Simulation summary

CaMg2OsH8 [P-3m1] was studied in r2SCAN meta-GGA, where its hole mass (in the ab plane) equals 0.97 m_e and its hole mass (along c) equals 19 m_e.
FrNb(AsO4)2 [C2/m] was studied in r2SCAN meta-GGA, where its hole mass (along b) equals 2.9 m_e, its hole mass (at 17° from the normal to the ab plane) equals 8.0 m_e and its hole mass (at 17° from a) equals 11 m_e.
KZrCl14 [P1] was studied in r2SCAN+rVV10, where its hole mass (at 3° from a) equals 3.8 m_e, its hole mass (at 2° from c) equals 7.4 m_e and its hole mass (normal to the ac plane) equals 30 m_e.
Within r2SCAN meta-GGA, RbNaPtF6 [P312] is found to have a hole mass (in the ab plane) of 24 m_e and a hole mass (along c) of 44 m_e.
Within r2SCAN meta-GGA, Gd5Ru2O12 [C2/m] is found to have a hole mass (along c) of 2.5 m_e and a hole mass (along b) of 2.6 m_e.
Within r2SCAN+rVV10, CsCaI2Br [P4/mmm] is found to have a hole mass (in the ab plane) of 0.82 m_e and a hole mass (along c) of 40 m_e.
RbCrUO6(OH)·H2O [P2_1/c] was studied in r2SCAN meta-GGA, where its hole mass (at 9° from a) equals 19 m_e, its hole mass (along b) equals 21 m_e and its hole mass (at 9° from the normal to the ab plane) equals 24 m_e.
Within r2SCAN+U, Sr2VO(PO4)2 [Cc] is found to have a hole mass (along [10−1]) of 2.3 m_e.
SrCrF5 [C2/c] was studied in r2SCAN+U, where its hole mass (along a) equals 16 m_e and its hole mass (along b) equals 26 m_e.
Na2TlInO4 [P2/m] was studied in r2SCAN meta-GGA, where its hole mass (along a) equals 2.4 m_e, its hole mass (along b) equals 2.7 m_e and its hole mass (normal to the ab plane) equals 28 m_e.
Within r2SCAN+rVV10, Ga2Te3 [C2/m] is found to have a hole mass (along b) of 0.16 m_e, a hole mass (at 3° from c) of 2.8 m_e and a hole mass (at 3° from the normal to the bc plane) of 12 m_e. In the lab, Ga2Te3 (α, cubic, F-43m) shows a hole mass of 0.23 m_e.
Within r2SCAN+rVV10, Sr3AlAs3 [Pnma] is found to have a hole mass (along b) of 0.27 m_e, a hole mass (along c) of 1.5 m_e and a hole mass (along a) of 2.2 m_e.
Within r2SCAN+rVV10, RbBiBr4 [C2/c] is found to have a hole mass (at 11° from [10−1]) of 1.3 m_e, a hole mass (along [101]) of 4.3 m_e and a hole mass (along b) of 6.3 m_e.
Ca4PdO6 [R-3c] was studied in r2SCAN meta-GGA, where its hole mass (in the ab plane) equals 3.4 m_e and its hole mass (along c) equals 3.9 m_e.
Within r2SCAN+rVV10, C18H19NO [P-1] is found to have a hole mass (at 14° from b) of 7.5 m_e and a hole mass (at 23° from the normal to the bc plane) of 33 m_e.
Within r2SCAN+U, LiV(HPO4)2 [P2_12_12] is found to have a hole mass (along c) of 2.2 m_e, a hole mass (along b) of 4.1 m_e and a hole mass (along a) of 4.8 m_e.
Within r2SCAN+rVV10, In2HfI6 [R-3] is found to have a hole mass (in the ab plane) of 0.74 m_e and a hole mass (along c) of 8.3 m_e.
Within r2SCAN+rVV10, FrAs4O6I [P6/mmm] is found to have a hole mass (in the ab plane) of 0.66 m_e.
InCmCl6 [C2] was studied in r2SCAN+rVV10, where its hole mass (at 19° from the normal to the ab plane) equals 1.3 m_e, its hole mass (along b) equals 7.7 m_e and its hole mass (at 19° from a) equals 8.4 m_e.
Within r2SCAN+rVV10, Hg3PuS2Cl6 [C2/m] is found to have a hole mass (at 25° from [101]) of 1.2 m_e, a hole mass (along b) of 3.4 m_e and a hole mass (at 21° from [10−1]) of 4.0 m_e.
Within r2SCAN+rVV10, PbBi2Po2S2 [R-3m] is found to have a hole mass (in the ab plane) of 0.18 m_e and a hole mass (along c) of 0.16 m_e.
BaP10 [Cmc2_1] was studied in r2SCAN meta-GGA, where its hole mass (along c) equals 0.78 m_e, its hole mass (along b) equals 0.86 m_e and its hole mass (along a) equals 2.0 m_e.
Na2MnGaS4 [I-4] was studied in r2SCAN meta-GGA, where its hole mass (in the ab plane) equals 1.8 m_e and its hole mass (along c) equals 2.7 m_e.
Na2Mn(SO4)2 [C2/c] was studied in r2SCAN+U, where its hole mass (along a) equals 3.5 m_e and its hole mass (along b) equals 44 m_e.
CsZnPdF6 [Imma] was studied in r2SCAN meta-GGA, where its hole mass (along b) equals 0.94 m_e, its hole mass (along c) equals 11 m_e and its hole mass (along a) equals 23 m_e.
Within r2SCAN+rVV10, BaV2F12 [C2] is found to have a hole mass (along b) of 9.8 m_e and a hole mass (along a) of 20 m_e.
Within r2SCAN meta-GGA, CsLi2Cd2F7 [Imm2] is found to have a hole mass (along a) of 0.76 m_e and a hole mass (along c) of 0.81 m_e.
Within r2SCAN+U, Mn2OF3 [Pnma] is found to have a hole mass (along b) of 2.8 m_e and a hole mass (along a) of 29 m_e.
Within r2SCAN+rVV10, C14H17N5OS2Zn [P-1] is found to have a hole mass (at 16° from [01−1]) of 6.9 m_e, a hole mass (at 26° from [111]) of 20 m_e and a hole mass (at 18° from [1−1−1]) of 37 m_e.
U2(C2O4)F6·2H2O [C2/c] was studied in r2SCAN+U, where its hole mass (along c) equals 27 m_e.
Ca2ZnMnO5 [Cmc21] was studied in r2SCAN+U, where its hole mass (along a) equals 1.3 m_e, its hole mass (along c) equals 2.8 m_e and its hole mass (along b) equals 5.5 m_e.
CaCd2TeO6 [P21/c] was studied in r2SCAN meta-GGA, where its hole mass (at 9° from a) equals 6.4 m_e, its hole mass (along b) equals 8.1 m_e and its hole mass (at 9° from the normal to the ab plane) equals 10 m_e.